DFT results

PBEsol run on Cu4 Zn3 (I4/mmm, No. 139), neutral missing Cu atom (VCu) (next to 8 Cu and 6 Zn), 35-atom supercell finished: density of states within about 0.4 eV of the Fermi level = 0.282 states/eV per atom
r2SCAN run on Ca2Ag5Zn5 (Pmmm), Sr substituting for Ca (next to 10 Ag and 8 Zn), 1 in 4 finished: density of states within about 0.4 eV of the Fermi level = 0.410 states/eV per atom
LDA run on Mo3 S6 Se2 Ti1 (Pmm2, No. 25) finished: density of states within about 0.4 eV of the Fermi level = 0.371 states/eV per atom
PBEsol run on O6 U1 V2 (P-31m, No. 162) (remark: doubtful) finished: density of states within about 0.4 eV of the Fermi level = 0.746 states/eV per atom, spin polarisation near the Fermi level = 86.14 %
TM run on orthorhombic WP2 finished: density of states within about 0.4 eV of the Fermi level = 0.182 states/eV per atom
SOGGA run on Mg1 Pt8 (I4/mmm, No. 139), Ag-on-Pt substitution (AgPt) (next to 1 Mg and 11 Pt), 1 of 24 replaced finished: density of states within about 0.4 eV of the Fermi level = 1.034 states/eV per atom
PBEsol run on Ti8FeCo7 (I4/mmm), close pair finished: density of states within about 0.4 eV of the Fermi level = 1.025 states/eV per atom, spin polarisation near the Fermi level = 17.15 %, net spin moment of the cell = 11 μB, largest spin moment on one atom = 0.930 μB, interaction energy of the pair (negative for attraction) = 0.007 eV
HSE03 run on Cu1 Rh2 Zr1 (Fm-3m, No. 225), neutral Zr on the Cu site (ZrCu), 32-atom supercell finished: density of states within about 0.4 eV of the Fermi level = 0.319 states/eV per atom
HSE12 run on Zr2TiSn (P4/mmm), Ta substituting for Zr, 1 in 16 finished: density of states within about 0.4 eV of the Fermi level = 0.773 states/eV per atom
PBEsol run on Fe3 Ti2 Zr1 (P4/mmm, No. 123), neutral missing Fe atom (VFe) (next to 6 Fe, 4 Ti and 4 Zr), 54-atom supercell (remark: doubtful) finished: density of states within about 0.4 eV of the Fermi level = 0.546 states/eV per atom
r2SCAN run on Co2 Cu6 Ni1 Pd2 Pt5 (P1, No. 1) finished: density of states within about 0.4 eV of the Fermi level = 0.721 states/eV per atom, spin polarisation near the Fermi level = -33.73 %, largest spin moment on one atom = 2.151 μB
r2SCAN run on As1 Bi11 Pd12 Sb4 (P1, No. 1) finished: density of states within about 0.4 eV of the Fermi level = 0.451 states/eV per atom
HSE06 run on Al3 Cu2 Pt3 (P4mm, No. 99), neutral Pt on the Al site (PtAl) (next to 6 Al, 4 Cu and 2 Pt), 32-atom supercell finished: density of states within about 0.4 eV of the Fermi level = 0.276 states/eV per atom
WC run on Ni3 Sb1 (Pm-3n, No. 223) finished: density of states within about 0.4 eV of the Fermi level = 1.232 states/eV per atom
r2SCAN run on WMo3Ge5Si3 (P4mm), neutral Ge-on-Si antisite (next to 1 Ge, 1 Mo, 4 Si and 4 W), 48-atom cell finished: density of states within about 0.4 eV of the Fermi level = 0.165 states/eV per atom
OFR2 run on Co3 Fe2 (P3m1, No. 156), Al-on-Fe substitution (AlFe) (site 1 of 4), x_Al = 25% finished: density of states within about 0.4 eV of the Fermi level = 1.263 states/eV per atom, spin polarisation near the Fermi level = -30.67 %, net spin moment of the cell = 15.83 μB, largest spin moment on one atom = 2.428 μB